{"compound": "SiO2", "space_group": "P1", "system": "Sb_Si (site 1 of 4), 1 in every 16 substituted", "method": "SevenNet-l3i5+D3(BJ) (machine-learned potential)", "remark": "doubtful: the cell isn't fully relaxed", "ΔE_sub [eV]": 5.93}
{"compound": "Ti2NbTe6", "space_group": "C2/m", "method": "rVV10", "density of states within about 0.4 eV of the Fermi energy [states/eV per atom]": 0.634, "Voigt–Reuss–Hill shear modulus [GPa]": 14.33, "Young's modulus E in the Hill approximation [GPa]": 37.34, "highest Gamma-point phonon wavenumber of the calculated cell [1/cm]": 247.7, "Hill-averaged Poisson ratio": 0.303}
{"compound": "ZrCo2P2", "space_group": "I4/mmm", "system": "(100) surface, film 5.5 angstroms in thickness", "method": "r2SCAN", "remark": "doubtful", "work function [eV]": 4.51}
{"compound": "CoPtNi5", "space_group": "R3m", "method": "EAM (force field)", "elastic stiffness coefficient c44 [GPa]": 62.23, "Hill-averaged Poisson ratio": 0.329, "longitudinal sound speed in the polycrystalline material [km/s]": 4.896, "aggregate shear-wave velocity V_S [km/s]": 2.470, "Debye temperature from elastic constants [K]": 365.6}
{"compound": "Nb2W2Mo3", "space_group": "C2/m", "system": "(100) surface, film 9.9 angstroms in thickness", "method": "PBEsol", "density of states within about 0.2 eV of the Fermi energy [states/eV per atom]": 0.824}
{"compound": "LaRhNiSnAs", "space_group": "P4/nmm", "system": "neutral B interstitial, 30-atom cell", "method": "r2SCAN", "density of states within about 0.4 eV of the Fermi energy [states/eV per atom]": 0.555}
{"compound": "YZrZn4", "space_group": "F-43m", "method": "MGGAC", "density of states within about 0.4 eV of the Fermi energy [states/eV per atom]": 0.907}
{"compound": "Na3AgAl2B2S8", "space_group": "C2", "method": "MACE-MPA-0 (machine-learned potential)", "remark": "doubtful: the cell and its end members may not have kept one structure", "ΔE_mix vs. I-4 Ag2AlBS4 and I-4 Na2AlBS4 [meV atom⁻¹]": -1.712}
{"compound": "Mn4Fe3NiGe4", "space_group": "Imm2", "method": "HSE06", "remark": "doubtful: it includes the strain energy of another functional's geometry", "ΔE_mix vs. P63/mmc MnFeGe and P63/mmc MnNiGe [meV atom⁻¹]": -15.13}
{"compound": "Pb4Sn4S2Te3Se3", "space_group": "P2/m", "method": "PBEsol", "remark": "doubtful: the cell and its end members may not have kept one structure", "ΔE_mix vs. R-3m Pb2Sn2SSe3 and R-3m Pb2Sn2STe3 [meV atom⁻¹]": 21.51}
{"compound": "Sr2GdO4", "space_group": "Pbam", "method": "r2SCAN", "net magnetization [μB per atom]": 0.86}
{"compound": "Mg2PdAu6", "space_group": "C2/m", "system": "Sn_Mg, 1 in every 8 substituted", "method": "HSE06", "density of states within about 0.4 eV of the Fermi energy [states/eV per atom]": 0.245}